Computed values

Task: estimate the PET-OMAD-S (machine-learned potential) result for La3In4Ge2 (C2/m) (+1.5% biaxial strain in the (001) plane).
Answer: energy relative to the unstrained cell 4.828 meV/atom and mean in-plane stress, positive in tension 1.801 GPa

Q: What does PET-OMat-S (machine-learned potential) give for Ga4CoMn3 (P4/mmm) (+2% biaxial (110) strain at constant perpendicular cell length)?
A: The energy relative to the unstrained cell is 7.508 meV/atom and the mean in-plane stress, positive in tension is 4.396 GPa.

Q: What does rev-vdW-DF2 give for MoW3Se6Te2 (Pmm2) (shear strain of +6.75% between the [010] and [001] directions)?
A: The energy relative to the unstrained cell is 4.516 meV/atom and the shear stress is 0.630 GPa.

Q: What does SevenNet-0 (machine-learned potential) give for IrTi (P4/mmm) (uniaxial ε_[110] = +1.6%, ε_⊥ = 0)?
A: The energy relative to the unstrained cell is 3.288 meV/atom and the uniaxial stress, positive in tension is 4.335 GPa.

Task: estimate the PET-OMAD-S (machine-learned potential) result for W4Nb2TaNi (C2/m) (-3% biaxial (001) strain at constant perpendicular cell length).
Answer: energy relative to the unstrained cell 49.49 meV/atom and mean in-plane stress, positive in tension -17.97 GPa

Q: What does SevenNet-0 (machine-learned potential) give for Ti2Sr2Sb2OF2 (I4/mmm) (+2% biaxial (001) strain at constant perpendicular cell length)?
A: The energy relative to the unstrained cell is 11.09 meV/atom and the mean in-plane stress, positive in tension is 4.286 GPa.

Task: estimate the EAM (force field) result for Cu3Ag5 (I4mm) (uniaxially strained by -1% along [100]).
Answer: energy relative to the unstrained cell 0.300 meV/atom and uniaxial stress, positive in tension -0.624 GPa

Task: estimate the EAM (force field) result for D019 Co3Mo (P63/mmc) (uniaxially strained by -2% along [1-100]).
Answer: energy relative to the unstrained cell -50.29 meV/atom and uniaxial stress, positive in tension 5.437 GPa

Task: estimate the DFT (PBEsol) result for BiInCsH (P3m1) (+2% biaxial (0001) strain at constant perpendicular cell length).
Answer: energy relative to the unstrained cell 4.547 meV/atom and mean in-plane stress, positive in tension 1.237 GPa

Q: What does PET-OMat-S (machine-learned potential) give for ScLiK2Br6 (I4/m) (biaxial ε_∥ = +0.75%, (001) plane)?
A: The energy relative to the unstrained cell is 0.228 meV/atom and the mean in-plane stress, positive in tension is 0.158 GPa.

Task: estimate the PET-OMAD-S (machine-learned potential) result for Ca2W2N5 (C2/m) (+1.5% shear strain between [010] and [001]).
Answer: energy relative to the unstrained cell 0.664 meV/atom and shear stress 0.953 GPa

Task: estimate the PET-OMat-S (machine-learned potential) result for anti-rutile Ti2N (uniaxially strained by -4.5% along [001]).
Answer: energy relative to the unstrained cell 29.07 meV/atom and uniaxial stress, positive in tension -17.77 GPa

Q: What does vdW-DF2 give for CdAgNaSeS (P3m1) (uniaxial ε_[1-100] = +3%, ε_⊥ = 0)?
A: The energy relative to the unstrained cell is 1.608 meV/atom and the uniaxial stress, positive in tension is 1.443 GPa.

Task: estimate the Tersoff (force field) result for ZnO (R3m) (biaxial ε_∥ = -3%, (10-10) plane).
Answer: energy relative to the unstrained cell 10.11 meV/atom and mean in-plane stress, positive in tension -3.861 GPa

Task: estimate the MACE-MPA-0 (machine-learned potential) result for Pb3CdZr5 (P63/mcm) (+1% biaxial (0001) strain at constant perpendicular cell length).
Answer: energy relative to the unstrained cell 3.902 meV/atom and mean in-plane stress, positive in tension 2.619 GPa

Task: estimate the PET-MAD-S 1.6 (machine-learned potential) result for Cd3BeMg2Te6 (P3m1) (biaxial ε_∥ = -1%, (0001) plane).
Answer: energy relative to the unstrained cell 1.417 meV/atom and mean in-plane stress, positive in tension -0.703 GPa